formula	space group	case	method	result
beta-cristobalite O<sub>2</sub>Si	I-42d	strained +3% in shear between [110] and [001]	DFT-HSE06	softest optical mode frequency at q = 0 (negative if unstable) 110.9 cm-1
NaKPdC<sub>2</sub> (sodium potassium palladium carbide)	P3m1	-	DFT-PBEsol	softest optical mode frequency at q = 0 (negative if unstable) 62.71 cm-1
AuCNO	Cmcm	-	r2SCAN+D3(BJ)	softest optical mode frequency at q = 0 (negative if unstable) 28.79 cm-1
V<sub>6</sub>RuCo intermetallic	Pm-3	-	DFT-PBEsol	softest optical mode frequency at q = 0 (negative if unstable) 169.2 cm-1; electron-phonon coupling constant λ 0.400; electronic mean free path ℓ at 300 K 3.529 nm
GeHf<sub>2</sub>Sb<sub>3</sub>	P-4m2	-	DFT-PBEsol	softest optical mode frequency at q = 0 (negative if unstable) 63.81 cm-1; 300 K lattice-scattering resistivity in the basal plane 24.42 μΩ·cm; 300 K lattice-scattering resistivity along c 92.65 μΩ·cm; electron-phonon coupling constant λ 0.377; electronic mean free path ℓ at 300 K 8.022 nm
Te	P3<sub>1</sub>21	strained +3% in shear between [0001] and [1-100]	DFT-HSE06	softest optical mode frequency at q = 0 (negative if unstable) 82.13 cm-1
Cs<sub>2</sub>SrMg<sub>2</sub>S<sub>4</sub> (cesium strontium magnesium sulfide)	C2/m	under biaxial strain of -1.6% in the (001) plane	DFT-PBEsol	softest optical mode frequency at q = 0 (negative if unstable) 40.92 cm-1
WTiC<sub>2</sub> (tungsten titanium carbide)	P-6	-	PET-OMat-S (machine-learned potential)	softest optical mode frequency at q = 0 (negative if unstable) 131.4 cm-1